| formula | symmetry | functional | remark | result |
|---|---|---|---|---|
| orthorhombic FrNiAlF<sub>6</sub> | #74 | r2SCAN+U | - | nearest neighbours (Al–F) 1.80 Å; nearest neighbours (Ni–F) 1.98 Å; nearest neighbours (Fr–F) 3.04 Å |
| DyAg(C₂O₄)(SO₄)·H₂O | C2/m | r2SCAN+rVV10 | 4f levels left out | gap slope with pressure -50.7 meV/GPa; calculated gap slope with log volume 3.25 eV; calculated least direct gap slope with log volume 3.50 eV; hydrostatic bulk modulus 64.1 GPa |
| monoclinic PdSn<sub>4</sub>As<sub>2</sub> | #12 | r2SCAN+rVV10 | - | states at Fermi level with spin-orbit coupling 0.24 per eV per atom |
| Co3Al2Si | P4/mmm | r²SCAN | - | states at the Fermi level per eV per atom of its element (Co 3d) 0.46; states at the Fermi level per eV per atom of its element (Al 3p) 0.16; states at the Fermi level per eV per atom of its element (Si 3p) 0.12 |